Li$_2$ScNpF$_8$ in C2 | r2SCAN | magnetisation: 0.33 T
Yb$_2$CuWO$_6$ in C2/m | r2SCAN+U | magnetisation: 0.094 T | spin polarisation at Fermi level: -100 %
Cs$_5$Ce$_2$Cl$_{12}$ in C2/m | r2SCAN+U | magnetisation: 0.017 T | spin polarisation at Fermi level: 100 %
Li$_3$Ce$_3$PuS$_8$ in R$\bar{3}$m | r2SCAN | magnetisation: 0.23 T | spin polarisation at Fermi level: 100 %